Compound & Symmetry & Functional & Result \\
\hline
K$_3$TaO$_4$ & C2/m & r2SCAN+rVV10 & calculated density 4.74 g/cm3; E$_{hull}$ (compound itself excluded from the hull) 11 meV per atom; energy of cohesion 5.29 eV/atom \\
NaNbS$_2$ & P6$_3$/mmc & r2SCAN+rVV10 & calculated density 4.23 g/cm3; E$_{hull}$ (compound itself excluded from the hull) -79 meV per atom; energy of cohesion 4.96 eV/atom \\
Pd$_2$HgTe & P$\bar{6}$m2 & r2SCAN+rVV10 & calculated density 10.99 g/cm3; E$_{hull}$ (compound itself excluded from the hull) 111 meV per atom; energy of cohesion 3.25 eV/atom; Fermi-level density of states 0.60 per eV per atom \\
ZnGeF$_6$ & R$\bar{3}$ & r²SCAN & calculated density 4.44 g/cm3; E$_{hull}$ (compound itself excluded from the hull) -102 meV per atom; energy of cohesion 3.98 eV/atom \\
TiMo$_5$P$_2$ & I222 & r²SCAN & calculated density 8.41 g/cm3; E$_{hull}$ (compound itself excluded from the hull) 56 meV per atom; energy of cohesion 5.45 eV/atom; Fermi-level density of states 0.60 per eV per atom \\
Mn2ThSe4 & I422 & r²SCAN & calculated density 6.47 g/cm3; E$_{hull}$ (compound itself excluded from the hull) 143 meV per atom; energy of cohesion 4.48 eV/atom \\
K$_3$LiFeH$_6$ & R$\bar{3}$m & r²SCAN & calculated density 1.81 g/cm3; E$_{hull}$ (compound itself excluded from the hull) 75 meV per atom; energy of cohesion 2.29 eV/atom \\
YBi$_2$O$_4$Br & P4/mmm & rev-vdW-DF2 & calculated density 7.75 g/cm3; E$_{hull}$ (compound itself excluded from the hull) -66 meV per atom \\